Computed values

PBEsol on HSE06 geometries predicts that a H interstitial defect in ordered Hf0.5Zr0.5O2 (Pc, #7) (polar orthorhombic phase, Hf and Zr in alternate (001) planes, charge 0, spin 1/2, about C1 symmetry, nucleus: O with 1 H at 1.01 Å, 2 Hf at 2.14 to 2.31 Å and 1 Zr at 2.27 Å, 3.39 Å from the atom with the most spin) (remark: this charge is never the stable one) has an isotropic ¹⁷O hyperfine coupling a of -75.5 MHz, an axial ¹⁷O hyperfine coupling b (A∥ = a + 2b) of -9.36 MHz, a quadrupole coupling eQVzz/h of ¹⁷O of -5.53 MHz and a net spin on the atom (in its Voronoi cell) of 0.060 electrons.

DD-PBE0 on HSE06 geometries predicts that interstitial Ir in α-quartz SiO2 (P3221) (charge +1, spin 1, about C2 symmetry, nucleus: O with 2 Si at 1.63 Å, 2.67 Å from the atom with the most spin, mean of 2 alike) has an isotropic ¹⁷O hyperfine coupling a of -19.0 MHz, an axial ¹⁷O hyperfine coupling b (A∥ = a + 2b) of -4.14 MHz, a quadrupole coupling eQVzz/h of ¹⁷O of -5.50 MHz and a net spin on the atom (in its Voronoi cell) of 0.060 electrons.

hybrid DFT (HSE06) gives a vacancy of Al next to interstitial H in α-Al2O3 (R-3c) (charge 0, spin 1, about C1 symmetry, nucleus: O with 4 Al at 1.86 to 2.05 Å, 4.7 Å from the atom with the most spin) (remark: the ground state is unsure) an isotropic ¹⁷O hyperfine coupling a of -15.6 MHz, an axial ¹⁷O hyperfine coupling b (A∥ = a + 2b) of -12.2 MHz, a quadrupole coupling eQVzz/h of ¹⁷O of 3.40 MHz, a field-gradient asymmetry η of 0.75, a net spin on the atom (in its Voronoi cell) of 0.140 electrons and a net s spin on the atom (in its PAW sphere) of 0.005 electrons.

hybrid DFT (HSE06) gives P incorporated on the O sublattice in InGaZnO4 (P2/m, #10) (Ga and Zn ordered in rows, charge +2, spin 1/2, on the O site with 2 Ga and 2 Zn at a mean 2.03 Å, about C1 symmetry, nucleus: O with 1 Ga at 1.97 Å and 3 In at 2.18 to 2.38 Å, 2.73 Å from the atom with the most spin) (remark: this charge is never the stable one) an isotropic ¹⁷O hyperfine coupling a of -14.0 MHz, an axial ¹⁷O hyperfine coupling b (A∥ = a + 2b) of -8.29 MHz, a quadrupole coupling eQVzz/h of ¹⁷O of -1.81 MHz, a field-gradient asymmetry η of 0.82, a net spin on the atom (in its Voronoi cell) of 0.049 electrons and a net s spin on the atom (in its PAW sphere) of 0.002 electrons.

hybrid DFT (HSE06) predicts that C incorporated on the O sublattice neighboring an O-site vacancy in β-Ga2O3 (charge +1, spin 1/2, on the O site with 3 Ga at a mean 1.91 Å and the O site with 4 Ga at a mean 2.01 Å, about Cs symmetry, nucleus: O with 4 Ga at 1.87 to 2.18 Å, 2.83 Å from the atom with the most spin, mean of 2 alike) (remark: this charge is never the stable one) has an isotropic ¹⁷O hyperfine coupling a of -8.14 MHz, an axial ¹⁷O hyperfine coupling b (A∥ = a + 2b) of -2.86 MHz, a net spin on the atom (in its Voronoi cell) of 0.017 electrons, a net s spin on the atom (in its PAW sphere) of 0.001 electrons and a net p spin on the atom (in its PAW sphere) of 0.011 electrons.

r2SCAN on HSE06 geometries predicts that C incorporated on the O sublattice in A-La2O3 (charge -1, spin 1/2, on the O site with 6 La at a mean 2.73 Å, about D3d symmetry, nucleus: O with 4 La at 2.35 to 2.48 Å, 4.6 Å from the atom with the most spin, mean of 6 alike) (remark: in a test radical the isotropic part was over 25% off the all-electron value) has an isotropic ¹⁷O hyperfine coupling a of 0.41 MHz and an axial ¹⁷O hyperfine coupling b (A∥ = a + 2b) of -0.13 MHz.

PBEsol on HSE06 geometries predicts that a H interstitial defect in cubic Y2O3 (charge 0, spin 1/2, about C3 symmetry, nucleus: O with 4 Y at 2.26 to 2.32 Å and 1 H at 2.44 Å, 2.44 Å from the atom with the most spin, mean of 3 alike) (remark: this charge is never the stable one) has an isotropic ¹⁷O hyperfine coupling a of -14.3 MHz, an axial ¹⁷O hyperfine coupling b (A∥ = a + 2b) of -12.7 MHz, a quadrupole coupling eQVzz/h of ¹⁷O of -1.09 MHz and a net spin on the atom (in its Voronoi cell) of 0.080 electrons.

r2SCAN on HSE06 geometries gives Ni incorporated on the Zn sublattice in wurtzite ZnO (charge +1, spin 3/2, about C3v symmetry, nucleus: O with 4 Zn at 1.96 to 2.00 Å, 3.22 Å from the atom with the most spin) (remark: in a test radical the isotropic part was over 25% off the all-electron value) an isotropic ¹⁷O hyperfine coupling a of 0.85 MHz and an axial ¹⁷O hyperfine coupling b (A∥ = a + 2b) of -0.12 MHz.

DD-PBE0 on HSE06 geometries predicts that As on O's site in monoclinic HfO2 (P21/c) (charge 0, spin 1/2, on the O site with 3 Hf at a mean 2.08 Å, about C1 symmetry, nucleus: O with 3 Hf at 2.07 to 2.21 Å, 2.59 Å from the atom with the most spin) (remark: this charge is never the stable one) has an isotropic ¹⁷O hyperfine coupling a of -17.8 MHz, an axial ¹⁷O hyperfine coupling b (A∥ = a + 2b) of -7.27 MHz and a net spin on the atom (in its Voronoi cell) of 0.046 electrons.

hybrid DFT (HSE06) predicts that S incorporated on the O sublattice in bixbyite In2O3 (Ia-3, #206) (charge +3, spin 1/2, about C1 symmetry, nucleus: O with 4 In at 2.20 to 2.26 Å, 2.78 Å from the atom with the most spin) (remark: this charge is never the stable one) has an isotropic ¹⁷O hyperfine coupling a of -19.9 MHz, an axial ¹⁷O hyperfine coupling b (A∥ = a + 2b) of -21.5 MHz, a quadrupole coupling eQVzz/h of ¹⁷O of -2.00 MHz, a field-gradient asymmetry η of 0.17, a net spin on the atom (in its Voronoi cell) of 0.129 electrons and a net s spin on the atom (in its PAW sphere) of 0.003 electrons.

DD-PBE0 on HSE06 geometries predicts that Fe on Si's site in Si2N2O (Cmc21) (charge -2, spin 2, about C1 symmetry, nucleus: O with 1 Si at 1.56 Å and 1 Fe at 1.88 Å, 1.88 Å from the atom with the most spin) has an isotropic ¹⁷O hyperfine coupling a of -9.53 MHz, an axial ¹⁷O hyperfine coupling b (A∥ = a + 2b) of -1.08 MHz, a quadrupole coupling eQVzz/h of ¹⁷O of -2.41 MHz and a net spin on the atom (in its Voronoi cell) of 0.086 electrons.

hybrid DFT (HSE06) predicts that Sb incorporated on the Zr sublattice in monoclinic ZrO2 (P2_1/c, #14) (charge 0, spin 1/2, about C1 symmetry, nucleus: O with 3 Zr at 2.15 to 2.27 Å and 1 Sb at 2.28 Å, 2.28 Å from the atom with the most spin) (remark: this charge is never the stable one) has an isotropic ¹⁷O hyperfine coupling a of -45.7 MHz, an axial ¹⁷O hyperfine coupling b (A∥ = a + 2b) of -8.99 MHz, a quadrupole coupling eQVzz/h of ¹⁷O of -2.51 MHz, a field-gradient asymmetry η of 0.20, a net spin on the atom (in its Voronoi cell) of 0.063 electrons and a net s spin on the atom (in its PAW sphere) of 0.005 electrons.

PBEsol on HSE06 geometries predicts that Al incorporated on the Ti sublattice neighboring an O-site vacancy in anatase (TiO2) (charge +2, spin 1/2, about C1 symmetry, nucleus: O with 3 Ti at 2.05 to 2.23 Å, with the most spin) (remark: the defect's images may have set the spin's place) has an isotropic ¹⁷O hyperfine coupling a of -25.4 MHz, an axial ¹⁷O hyperfine coupling b (A∥ = a + 2b) of -96.8 MHz, a quadrupole coupling eQVzz/h of ¹⁷O of -10.0 MHz and a net spin on the atom (in its Voronoi cell) of 0.669 electrons.

r2SCAN on HSE06 geometries predicts that a Mg-site vacancy neighboring a H interstitial defect in MgO (Fm-3m, #225) (charge 0, spin 1/2, about C4v symmetry, nucleus: O with 6 Mg at 2.08 to 2.15 Å, 2.94 Å from the atom with the most spin, mean of 4 alike) (remark: HSE06, which gave the structure, may spread the hole too far; in a test radical the isotropic part was over 25% off the all-electron value) has an isotropic ¹⁷O hyperfine coupling a of -3.89 MHz and an axial ¹⁷O hyperfine coupling b (A∥ = a + 2b) of -6.00 MHz.

DD-PBE0 on HSE06 geometries predicts that P incorporated on the Si sublattice in HfSiO4 (I4_1/amd, #141) (charge -2, spin 1/2, about C1 symmetry, nucleus: O with 1 P at 1.80 Å and 2 Hf at 2.03 to 2.08 Å, 1.8 Å from the atom with the most spin) (remark: this charge is never the stable one) has an isotropic ¹⁷O hyperfine coupling a of -121 MHz, an axial ¹⁷O hyperfine coupling b (A∥ = a + 2b) of -19.2 MHz and a net spin on the atom (in its Voronoi cell) of 0.127 electrons.